Calculated properties

| Crystal | Space group | System | Theory | Remark | Result |
|---|---|---|---|---|---|
| CaNbPd6 | P4/mmm, tetragonal | Mg_Ca, 1 out of 4 | DFT-r2SCAN | - | lattice parameter a 3.983 Å; cell parameter along the c axis 8.018 Å; ⟨dNN⟩ (dopant site, 12-fold coordination) 2.838 Å; change in average atomic volume -1.346 % |
| BaAs3 | P21/c | (110) surface, 9.9 Å film | HSEsol | - | work function φ 3.58 eV |
| CaRu2Zn2B | P4/mmm, tetragonal | V_B^{0}, 24-atom supercell, elemental reference states | DFT-PBEsol | - | energy of formation 2.28 eV |
| Ti5Si | R32, rhombohedral | - | DFT-PBEsol | - | DOS near EF (about ±0.2 eV) 0.932 states/eV per atom |
| Ir2RhCo3 | P3m1, trigonal | - | MACE-MPA-0 (machine-learned potential) | - | elastic tensor component C44 97.86 GPa; isotropic Poisson ratio (VRH) 0.293; speed of sound (longitudinal, polycrystalline) 5.566 km/s; isotropic aggregate VS 3.011 km/s; θD from elastic constants 425.6 K |
| K3TaSeTe3 | R3m | neutral Te-on-Ta antisite, 32-atom cell, from the pure elements | DFT-HSE06 | - | energy of formation 2.64 eV |
| Ti6CuRhPt4 | I4/mmm | - | DFT-PBEsol | - | bulk modulus 202 GPa |
| FeCo6P4 | P-6m2 | neutral P vacancy (9-fold site), 33-atom cell, from the pure elements | DFT-r2SCAN | not the ground state; doubtful: it includes the strain energy of another functional's geometry | energy of formation 3.71 eV |